{"compound": "cubic diamond (carbon)", "system": "Fe_i center", "method": "DD-RSH-CAM", "(2+/+) thermodynamic transition level above the valence band edge [eV]": 0.31, "(2+/+) thermodynamic transition level below the conduction band edge [eV]": 5.27, "(+/0) thermodynamic transition level above the valence band edge [eV]": 1.56, "donor ionization energy (+/0) [eV]": 4.02, "acceptor ionization energy (0/-) [eV]": 4.16, "(0/-) thermodynamic transition level below the conduction band edge [eV]": 1.42}
{"compound": "CdGeO5Pt", "space_group": "C2/c", "system": "V_O center, site 8f at 0.11 0.21 0.62, in equilibrium with the phases into which the crystal would decompose", "method": "r²SCAN with HSE06 band edges", "remark": "further charges may be stable", "E_form (EF at midgap) [eV]": 2.40}
{"compound": "2H-WS2", "space_group": "P63/mmc", "system": "O on S's site next to Re on W's site", "method": "hybrid DFT (HSE06)", "remark": "the donor level of Re_W is probably too deep", "binding energy of the complex (O_S (q = 0) + Re_W (q = +1) → (O_S–Re_W) (q = +1), positive if bound) [eV]": -0.25, "binding energy of the complex (O_S (q = 0) + Re_W (q = 0) → (O_S–Re_W) (q = 0), positive if bound) [eV]": -0.16}
{"compound": "BeTe", "space_group": "F-43m", "system": "neutral Te vacancy, Te-rich", "method": "DFT (r2SCAN)", "ΔEf [eV]": 4.82}
{"compound": "Aurivillius-phase Bi2O9W2", "space_group": "Pbcn", "system": "V_Bi center", "method": "hybrid DFT (HSE06)", "remark": "further charges may be stable", "(2+/+) thermodynamic transition level above the valence band edge [eV]": 0.91, "(2+/+) thermodynamic transition level below the conduction band edge [eV]": 2.66, "(+/3-) thermodynamic transition level above the valence band edge [eV]": 1.38, "(+/3-) thermodynamic transition level below the conduction band edge [eV]": 2.19}
{"compound": "BiCu2LaO2S2", "space_group": "P4mm", "system": "Sn_Bi center, in the growth that favours it most", "method": "r²SCAN with HSE06 band edges", "charge-state 0 formation energy (EF at the VB maximum) [eV]": 2.20, "charge-state -1 formation energy (EF at the VB maximum) [eV]": 2.23}
{"compound": "β-silicon nitride", "system": "Al_Si-O_N pair", "method": "PBE0", "remark": "the host may rearrange around Al_Si–O_N(-2); the host may rearrange around O_N(-1)", "binding energy of the complex (Al_Si (q = -1) + O_N (q = -1) → (Al_Si–O_N) (q = -2), positive if bound) [eV]": -0.24}
{"compound": "PZT 25/75", "space_group": "I4mm", "system": "(100) surface, top layer a half layer of Pb4O4, then ZrTi3O8, from the bulk band edges", "method": "DFT (r2SCAN)", "ionisation energy [eV]": 5.35}
{"compound": "Ba2O6SrTe", "space_group": "R-3", "system": "F_O center", "method": "r²SCAN with HSE06 band edges", "(+/-) thermodynamic transition level above the valence band edge [eV]": 3.71, "(+/-) thermodynamic transition level below the conduction band edge [eV]": 1.57}
{"compound": "Ag6Mo10O33", "space_group": "P-1", "system": "S_O center, site 2i at 0.04 0.62 0.63", "method": "r²SCAN with HSE06 band edges", "remark": "further charges may be stable", "(2+/+) thermodynamic transition level above the valence band edge [eV]": 0.32, "(2+/+) thermodynamic transition level below the conduction band edge [eV]": 2.80, "(+/0) thermodynamic transition level above the valence band edge [eV]": 0.80, "donor ionization energy (+/0) [eV]": 2.31}
{"compound": "Si3Sr5", "space_group": "I4/mcm", "system": "(001) surface, top layer a half layer of Si, then 2 Sr", "method": "DFT (r2SCAN)", "work function φ [eV]": 3.55}
{"compound": "P14Sr3", "space_group": "P2_1/c", "system": "C_P center, site 4e at 0.25 0.0 0.68", "method": "r²SCAN with HSE06 band edges", "ZPL energy for electron capture by the 0 charge state [eV]": 1.72, "Franck–Condon relaxation energy on electron trapping by the 0 charge state [eV]": 0.50, "mean phonon energy of the q → q − 1 electron-capture transition with q = 0 [meV]": 28, "lower bound on the electron–phonon coupling strength (Huang–Rhys S) for electron capture at defect charge 0": 17.9, "classical CC-diagram barrier to nonradiative electron trapping by a defect of charge 0 [eV]": 0.74, "emission peak energy for radiative electron capture in charge state 0 [eV]": 1.22}
{"compound": "Ba2CeO6Pt", "space_group": "Fm-3m", "system": "(100) surface, top layer CePtO4, then O, from the bulk band edges", "method": "hybrid DFT (HSE06)", "electron affinity χ [eV]": 2.11}
{"compound": "CuGaSeTe", "space_group": "Cc", "system": "(010) surface, top layer Cu, then GaTeSe", "method": "r²SCAN+rVV10", "E_surf [J m-2]": 0.53}
{"compound": "theta-alumina", "system": "V_Al-H_i pair", "method": "hybrid DFT (HSE06)", "remark": "v_Al–H_i(-4) may not be converged; v_Al(-3) may not be converged", "binding energy of the complex (EF at the CBM, positive if bound) [eV]": -0.77}
{"compound": "B2Ir5Sc2Si", "space_group": "P4/mbm", "system": "(110) surface, top layer a half layer of Si, then ScIr2", "method": "DFT (r2SCAN)", "work function φ [eV]": 4.51}